Computed values

| Crystal | Space group | Case | Theory | Result |
|---|---|---|---|---|
| TlK | Cmce | neutral vacancy on the K sublattice (next to 4 K and 6 Tl), 24-atom simulation cell, Tl-rich chemical potentials | r²SCAN+D4 | formation energy 0.76 eV |
| Rh2PrSi2 | I4/mmm | - | GGA-PBEsol | volume 16.4 Å³ per atom |
| Li3AcBi2 | P-3m1 | (11-20) surface, 4.8 Å film | PET-MAD-S 1.6 (machine-learned potential) | surface energy 0.56 J/m² |
| UBN | Cmcm | (100) surface, 3.5 Å thick film | GGA-PBEsol | surface energy 2.77 J/m² |
| RhFe4Zr5 | P4/mmm | (110) surface, 6.7 Å thick film | MACE-MPA-0 (machine-learned potential) | surface energy 1.79 J/m² |
| V6CrRu | P4/mmm | - | WC | density of states within about 0.4 eV of the Fermi level 1.053 states/eV per atom |
| InCu2Rh | P4/mmm | substitutional Ru on the Rh site, 1-in-8 replacement | r²SCAN | lattice constant a 3.795 Å; lattice constant c 3.942 Å; mean distance from the doped site to its 12 nearest neighbours 2.714 Å; change in volume per atom 0.023 % |
| PtCu5 | Cm | Co substituting for Cu (site 5 of 5), 1 in 30 | GGA-PBEsol | substitution energy 0.64 eV |
| ZrBi | P4/nmm | neutral C interstitial, 32-atom cell | GGA-PBEsol | density of states within about 0.4 eV of the Fermi level 0.610 states/eV per atom |
| Co3PtAl4 | P4/mmm | Ge substituting for Al, 1 in 16 | HSE | substitution energy 1.44 eV |
| Hf2N2Se | P6_3/mmc | - | r²SCAN+D3(BJ)-ATM | mean electron effective mass 0.42 electron masses |
| Pt3Ti5 | Cmmm | neutral vacancy on the Ti sublattice (site 1 of 3), supercell of 32 atoms | r²SCAN | density of states within about 0.4 eV of the Fermi level 1.188 states/eV per atom |